Computed values

CaLa₂ScTe₄ in P2/m, #10; r²SCAN+rVV10; unscreened plasma energy of free electrons: 3.73 eV; least unscreened plasma energy over polarisations: 3.48 eV; lowest plasmon: 14.52 eV; sunlight absorbed by an opaque piece: 59 %; daylight through a 10 nm film: 80 %; width of hyperbolic range: 0.00 eV